Computed values

We ran r2SCAN with spin-orbit coupling, ΔSCF scaled to measurement on Cs₃Sc₂Br₉ in P6₃/mmc and found that its A-band excitation energy of Bi(III) is 3.33 eV.
We ran r2SCAN with spin-orbit coupling, ΔSCF scaled to measurement on Sr₄La₅In₅Ta₂O₂₄ in P1̄ and found that its A-band excitation energy of Bi(III) is 3.27 eV.